Computed values

## pristine TiN(100), surface Ti atom (bonded to 5 N, and to Al of the adsorbate; 0.1 Å below the adsorbate-free surface's top heavy atom) beside the adsorbed product of the step AlCl3 → AlCl2* + Cl*, surface coverage 0.86 nm⁻²
r²SCAN+rVV10 results
remark: the product may have lower forms
Ti-N bond length (min): 2.00 Å
maximum bond distance r_max(Ti–N): 2.26 Å
surface–adsorbate Ti–Al bond length: 2.55 Å

## pristine GaN(10-10), Ti atom (bonded to 4 N, and to N of the surface) of intact adsorbed Ti(NMe2)4, surface coverage 1.01 nm⁻²
r²SCAN+rVV10 results
remark: partly dissociated, with a bond stretched by over 18%
Ti-N bond length (min): 1.90 Å
maximum bond distance r_max(Ti–N): 2.31 Å
interatomic distance of the Ti-N bond (adsorbate to substrate): 2.02 Å
z coordinate relative to the highest non-hydrogen atom of the slab without adsorbate: 2.1 Å